DFT-r2SCAN gives WIr2Si2 in P-3m1 a 300 K lattice-scattering resistivity in the basal plane of 36.93 μΩ·cm, a c-axis ρe-ph at 300 K of 32.78 μΩ·cm, an electron-phonon coupling constant λ of 0.942 and an electronic mean free path at T = 300 K of 2.921 nm.
DFT-r2SCAN gives Sc₂CuAl₃ in R3̄m, No. 166 a 300 K lattice-scattering resistivity in the basal plane of 17.22 μΩ·cm, a c-axis ρe-ph at 300 K of 13.40 μΩ·cm, an electron-phonon coupling constant λ of 0.300 and an electronic mean free path at T = 300 K of 7.381 nm.
DFT-r2SCAN gives TaTiSi₂As₂ in P4mm, No. 99 (constrained to the TaVSi₂As₂ lattice) a 300 K lattice-scattering resistivity in the basal plane of 16.15 μΩ·cm, a c-axis ρe-ph at 300 K of 73.24 μΩ·cm, an electron-phonon coupling constant λ of 0.335 and an electronic mean free path at T = 300 K of 10.59 nm.
DFT-PBEsol predicts that Ca₄AuGa in P4/mmm, No. 123 (constrained to the Sr₄AuGa lattice) has a 300 K lattice-scattering resistivity in the basal plane of 33.78 μΩ·cm, a c-axis ρe-ph at 300 K of 33.00 μΩ·cm, an electron-phonon coupling constant λ of 0.328 and an electronic mean free path at T = 300 K of 7.519 nm.
DFT-r2SCAN gives BaLaCu₂As₂ in P3̄m1, No. 164 a 300 K lattice-scattering resistivity in the basal plane of 68.35 μΩ·cm, a c-axis ρe-ph at 300 K of 922.4 μΩ·cm, an electron-phonon coupling constant λ of 0.455 and an electronic mean free path at T = 300 K of 3.256 nm.
DFT-r2SCAN gives TaAu3 in P4/mmm a 300 K lattice-scattering resistivity in the basal plane of 10.47 μΩ·cm, a c-axis ρe-ph at 300 K of 18.27 μΩ·cm, an electron-phonon coupling constant λ of 0.406 and an electronic mean free path at T = 300 K of 8.508 nm.
DFT-r2SCAN gives ordered Sr₀.₅Ca₀.₅ZnSi in P3̄m1, No. 164 (remark: doubtful) a 300 K lattice-scattering resistivity in the basal plane of 74.58 μΩ·cm, a c-axis ρe-ph at 300 K of 261.8 μΩ·cm, an electron-phonon coupling constant λ of 0.202 and an electronic mean free path at T = 300 K of 12.77 nm.
DFT-r2SCAN predicts that CaZn₃Ge in P4mm, No. 99 has a 300 K lattice-scattering resistivity in the basal plane of 16.85 μΩ·cm, a c-axis ρe-ph at 300 K of 15.94 μΩ·cm, an electron-phonon coupling constant λ of 0.423 and an electronic mean free path at T = 300 K of 11.65 nm.